First-principles data

HSE12s gives In₄P₄SZn (#160) an average volume per atom of 24.7 Å³ per atom.

OFR2 predicts that Ag4SnSb (P4/mmm) (+1.5% biaxial strain in the (110) plane) has an average volume per atom of 20.0 Å³ per atom.

GGA-PBEsol gives AlGa3S6 (P1) an average volume per atom of 21.3 Å³ per atom.

r2SCAN+rVV10 predicts that CaCuO₂ (#123) has an average volume per atom of 11.5 Å³ per atom.